* scission of surface-bound C2H5 into surface-bound CH3 and CH2 on Ru(0001): r2SCAN+rVV10//rev-vdW-DF2 (remark: the same calculation in rev-vdW-DF2 missed its lab check) activation barrier from the adsorbed reactant 0.98 eV
* scission of surface-bound BHOH into surface-bound BH and OH on Mo(321): r2SCAN+rVV10//rev-vdW-DF2 (remark: the same calculation in rev-vdW-DF2 missed its lab check) activation barrier from the adsorbed reactant 0.43 eV